Calculations on GeSi7 (#121) with DFT-HSE06 yield a calculated minimum vertical gap between the valence and conduction bands of 1.23 eV, a calculated band gap including spin-orbit coupling of 1.02 eV, a crystallographic density D_x of 2.74 g/cc and an energy above the convex hull of competing phases of 6 meV/atom.
Calculations on Nb3Ag (C2/m) with DFT-r2SCAN yield a crystallographic density D_x of 9.01 g/cc, an energy above the convex hull of competing phases of 25 meV/atom, a cohesive energy of the solid of 5.52 eV/atom and a density of states at the Fermi energy of 1.04 per eV per atom.
With DFT-r2SCAN, we obtain for MgPdSi (#62) a net spin moment of 0.00 μB per atom.
Calculations on NaZr3O2N2 (#166) with DFT-PBEsol yield a G of 92 GPa and a Young modulus of 230 GPa.
With DFT-r2SCAN, we obtain for K3MoO5 (#139) a net spin moment of 0.00 μB per atom.
Calculations on Lu2PtGe (#11) with DFT-r2SCAN yield a ΔE_f of -1.17 eV/atom.
With DFT-r2SCAN, we obtain for the (001) surface of Ir3In6Te (Fmm2) a surface formation energy of 1.09 J/m^2.
Calculations on Sc3Zr2Bi3 (P63/mcm) with r2SCAN+rVV10 (remark: with spin-orbit coupling) yield an energy above the convex hull of competing phases of 34 meV/atom.
With DFT-r2SCAN, we obtain for Cs4B5C25 (#38) a G of 56 GPa and a Young modulus of 140 GPa.
Calculations on Cu2ZnSiTe4 (#31) with DFT-r2SCAN yield a calculated minimum vertical gap between the valence and conduction bands of 0.68 eV. When Cu2ZnSiTe4 (tetragonal, I-42m) is measured, the band gap is 1.47 eV.
With DFT-HSE06, we obtain for (H3O)3Cd3(HCl)3I6ClF2 (Cm) a calculated minimum vertical gap between the valence and conduction bands of 3.49 eV and a calculated band gap including spin-orbit coupling of 2.93 eV.
Calculations on W3TeS5 (#189) with a fit to the RPA's screening (on r2SCAN's bands) yield a range-separation parameter of 1.35 Å⁻¹.